1. Sr2AlNbO6 (P4/mmm): PBEsol+U (remark: doubtful) hole mass (harmonic mean over directions) 1.510 m_e
2. O4 Ru1 (C2/c), -0.8% uniaxial strain along [001]: r2SCAN+D3(BJ) (remark: doubtful) hole mass (harmonic mean over directions) 2.450 m_e
3. α-quartz SiO2 (P3221), +0.5% biaxial strain in the (0001) plane: PBE (remark: doubtful: the differences between the cells may be largely numerical noise or rounding) hole mass (harmonic mean over directions) 3.284 m_e
4. Cd3 Mg3 Se8 Zn2 (Pm): r2SCAN hole mass (harmonic mean over directions) 0.419 m_e